| compound | space group | case | functional | E_form [eV per atom] | experiment |
|---|---|---|---|---|---|
| sulphur (S) | R3̄m | - | rev-vdW-DF2 | 0.05 | S (monoclinic, P21/c): formation enthalpy = 0.3 kJ/mol (298 K, relative to rhombic S) |
| BiCoGaO6 | P1 | - | r²SCAN+U+rVV10 | -1.23 | - |
| Bi₄PoTe₄Se | R3m | - | rev-vdW-DF2 | -0.24 | - |
| CaRuSiSe5 | Pc | - | r2SCAN | -0.91 | - |
| NaFeSe₂ | P1 | - | r²SCAN+rVV10 | -0.71 | - |
| Ag₂CuO(SeO₃) | Pc | - | r²SCAN+rVV10 | -0.60 | - |
| ordered Mg₀.₅Hg₀.₅NiO₂ | P3̄m1 | - | r²SCAN+U | -1.48 | - |
| CdSnAs | P3̄m1 | - | r²SCAN+rVV10 | -0.07 | - |
| NbRuSe₄ | P2/m | - | r²SCAN+rVV10 | -0.63 | - |
| TiNb₄Se₈ | P6₃/mmc | - | r²SCAN+rVV10 | -1.15 | - |
| TiPd₃Si₃ | P6₃/mmc | - | r2SCAN | -0.36 | - |
| LiLaRe₂O₆ | R3 | - | HSE06 | -2.05 | - |
| LaCr₃ | I4/mmm | - | r2SCAN | 0.22 | - |
| MnPd₄H | P4/mmm | - | r2SCAN | -0.28 | - |
| Sr3PtTe4 | P21/m | - | r2SCAN | -1.57 | - |
| Ag₂Zn₂SiO₅ | Cmcm | - | r2SCAN | -1.53 | - |
| MgZn₂Ga₂P₄ | R3m | no spin | r²SCAN+rVV10 | -0.46 | - |
| Nb₃N₄ | C2/m | no spin | r2SCAN | -1.16 | - |
| BaYCuO3 | Pnma | - | r2SCAN | -2.64 | - |
| InNb₃O₆ | Pnma | - | r2SCAN | -2.47 | - |
| MoGa₂B | P4/nmm | - | r2SCAN | 0.04 | - |
| nickel titanium (TiNi) | P2₁/c | no spin | r2SCAN | -0.37 | TiNi (B2, Pm-3m): formation enthalpy = -68 kJ/mol, or -0.35 eV/atom |
| barium ferrite (BaFe₁₂O₁₉) | P6₃mc | - | r2SCAN | -1.79 | - |
| Bi2Ge2Se5 | P-3m1 | - | r²SCAN+D4 | -0.28 | - |
| Mg₃TiPd₄SbTe₃ | P4̄3m | - | r2SCAN | -0.67 | - |
| Na₂Ba₂GaGe₂ | C2/m | - | r2SCAN | -0.44 | - |
| SrHf₂H₆ | P4/nmm | - | r2SCAN | -0.52 | - |
| LaCo2Cu2Ag | Cmmm | - | r2SCAN | -0.01 | - |
| Rb₃Cr₂Se₄ | C2/c | - | r²SCAN+rVV10 | -1.03 | - |
| boron bismuthide (BBi) | Cmme | - | r²SCAN+rVV10 | 0.31 | - |
| Sn₅Te₄ | R3̄m | - | r²SCAN+rVV10 | -0.17 | - |
| LiIr₂H₆ | Fm3̄m | - | r2SCAN | -0.05 | - |